DFT results

r2SCAN meta-GGA gives Ti2MnRh [P4/mmm] a ħω_p of 2.7 eV, a root mean square electron velocity on the Fermi surface of 0.46 ×10⁶ m/s, a ħω_ln of 25 meV, a λ-weighted rms phonon frequency √⟨ω²⟩ of 28 meV, an Eliashberg function moment 2∫ω α²F(ω) dω of 67 meV² and an energy below which phonons contribute 50% of the EPC constant λ of 25 meV.
r2SCAN+U predicts that O₆VY₃ [Cmc2₁] (T/K = 600) has a lattice thermal conductivity along the a axis within a single 100 nm grain of 2.0 W/mK, a κ_L along b in a single 100 nm grain of 1.9 W/mK and a κ_L ∥ c (within one 100 nm grain) of 2.6 W/mK.
r2SCAN with spin–orbit coupling predicts that electrons in rock-salt MgS [Fm-3m] has a peak thermoelectric power factor per relaxation time at room temperature of 7.7 ×10¹⁰ W/(m K² s), a peak thermoelectric power factor per relaxation time at 600 K of 21 ×10¹⁰ W/(m K² s) and a peak thermoelectric power factor per relaxation time at 900 K of 39 ×10¹⁰ W/(m K² s).
HSE06 with spin–orbit coupling gives Ba4AsPO [Cmcm] an undoped Seebeck coefficient at 600 K in the density-of-states scattering model of -713 μV/K and an undoped Seebeck coefficient at 900 K in the density-of-states scattering model of -584 μV/K.
r2SCAN meta-GGA gives Ag₂S₅Sr₂Zr [C2/m] a high-frequency dielectric constant of 7.13, a refractive index (RI) of 2.67, a birefringence magnitude of 0.321, a reflectivity below the band gap of 0.207, an α_e of 36.1 Å³ per formula unit and a highest polar longitudinal optical phonon frequency of 346 cm⁻¹.
r2SCAN meta-GGA gives KPF₆ (potassium hexafluorophosphate) [R-3] an average on-site harmonic force constant for potassium of 30 N/m, an average on-site harmonic force constant for phosphorus of 880 N/m and an average on-site harmonic force constant for fluorine of 230 N/m.
r2SCAN meta-GGA predicts that NASICON-type BaO₂₄P₆Zr₄ (remark: without LO-TO splitting) has a highest-frequency Γ mode without LO–TO splitting of 1217 cm⁻¹.
HSE06 with spin–orbit coupling gives holes in As₂Ba₂OSr₂ [I4/mmm] a S (900 K, doping 1e+18 cm⁻³) of 567 μV/K, a S (900 K, doping 1e+19 cm⁻³) of 376 μV/K, a S (900 K, doping 1e+20 cm⁻³) of 202 μV/K and a S (900 K, doping 1e+21 cm⁻³) of 110 μV/K.
r2SCAN meta-GGA predicts that Ag₂S₄SiZn [Pmn2₁] has a highest polar longitudinal optical phonon frequency of 549 cm⁻¹.
r2SCAN meta-GGA gives Zn4B6O12S [I-43m] a mean vibrational wavenumber of the Zn sublattice of 193 cm⁻¹, a mean vibrational wavenumber of the B sublattice of 836 cm⁻¹, a mean vibrational wavenumber of the O sublattice of 592 cm⁻¹ and a mean vibrational wavenumber of the S sublattice of 305 cm⁻¹.
r2SCAN and r2SCAN+rVV10 gives CuAlTe₂ (copper aluminum ditelluride) [Pm] a highest polar longitudinal optical phonon frequency of 356 cm⁻¹.
HSE06 with spin–orbit coupling predicts that holes in CaLi₂O₇Ta₂ [Cmcm] has a S (300 K, doping 1e+18 cm⁻³) of 733 μV/K, a S (300 K, doping 1e+19 cm⁻³) of 535 μV/K, a S (300 K, doping 1e+20 cm⁻³) of 340 μV/K and a S (300 K, doping 1e+21 cm⁻³) of 163 μV/K.
HSE06 with spin–orbit coupling predicts that holes in Ba₄OP₂ [Cmce] has a S (300 K, doping 1e+18 cm⁻³) of 563 μV/K, a S (300 K, doping 1e+19 cm⁻³) of 370 μV/K, a S (300 K, doping 1e+20 cm⁻³) of 201 μV/K and a S (300 K, doping 1e+21 cm⁻³) of 74 μV/K.
r2SCAN meta-GGA gives Ti6Al2C [Fm-3m] an enthalpy of formation of -0.45 eV/atom.
r2SCAN+U and HSE06 gives V3O5F [Pmn21] an elastic modulus c44 of 137 GPa, an elastic modulus c55 of 109 GPa and an elastic modulus c66 of 108 GPa.
HSE06 with spin–orbit coupling predicts that holes in CaSe₆Sr₅ [C2/m] has a S (300 K, doping 1e+18 cm⁻³) of 494 μV/K, a S (300 K, doping 1e+19 cm⁻³) of 299 μV/K, a S (300 K, doping 1e+20 cm⁻³) of 126 μV/K and a S (300 K, doping 1e+21 cm⁻³) of 36 μV/K.
r2SCAN meta-GGA gives BCa₃N₃ [P4/mmm] (T/K = 300) a Λ_median of heat-carrying phonons of 19 nm, a median group velocity v_g of the heat carriers of 3.6 km s⁻¹ and a median phonon lifetime (heat-carrying modes) of 5.8 ps.
r2SCAN meta-GGA gives orthorhombic lanthanum indate [Pnma] (T/K = 300) a frequency at 50% cumulative lattice thermal conductivity of 55 cm⁻¹ and a frequency at 90% cumulative lattice thermal conductivity of 207 cm⁻¹.
r2SCAN with spin–orbit coupling predicts that electrons in Sn2Se3S [P-1] (remark: The undoped crystal's own electrons and holes change the coefficient by 10 μV/K or more up to 10¹⁸ per cm³ at 600 K and up to 10¹⁹ at 900 K, and the second set's often at heavier doping and lower temperature too. Those values hang on the gap, and on giving electrons and holes the same relaxation time. r2SCAN usually makes a gap too narrow. HSE06 gives these bands a gap of 1.06 eV) has a peak thermoelectric power factor per relaxation time at room temperature of 8.6 ×10¹⁰ W/(m K² s), a peak thermoelectric power factor per relaxation time at 600 K of 23 ×10¹⁰ W/(m K² s) and a peak thermoelectric power factor per relaxation time at 900 K of 38 ×10¹⁰ W/(m K² s).
HSE06 with spin–orbit coupling gives holes in InRbTe₂ [I4/mcm] a S (600 K, doping 1e+18 cm⁻³) of 626 μV/K, a S (600 K, doping 1e+19 cm⁻³) of 430 μV/K, a S (600 K, doping 1e+20 cm⁻³) of 245 μV/K and a S (600 K, doping 1e+21 cm⁻³) of 90 μV/K.
r2SCAN+rVV10 predicts that BiCuP₂Se₆ [R-3] has an average on-site harmonic force constant for bismuth of 94 N/m, an average on-site harmonic force constant for copper of 69 N/m, an average on-site harmonic force constant for phosphorus of 271 N/m and an average on-site harmonic force constant for selenium of 118 N/m.
r2SCAN+rVV10 gives GeInSe₃ [P-31m] an In RMS displacement per axis at 298 K of 0.122 angstrom, a Ge RMS displacement per axis at 298 K of 0.105 angstrom and a Se RMS displacement per axis at 298 K of 0.112 angstrom.
r2SCAN+rVV10 and r2SCAN gives BaMgTe2 [Pnma] an electron–LO-phonon coupling constant α_e of 1.92, a polaron binding energy for electrons of 37 meV, a m*_pol (electron) of 0.60 m₀, a Frohlich coupling strength for holes of 2.93, an E_b (hole polaron) of 58 meV and an average LO phonon energy of 19 meV.
r2SCAN+rVV10 gives As₃CuSn₂ [Cc] a Cu RMS displacement per axis at 298 K of 0.118 angstrom, a Sn RMS displacement per axis at 298 K of 0.104 angstrom and an As RMS displacement per axis at 298 K of 0.103 angstrom.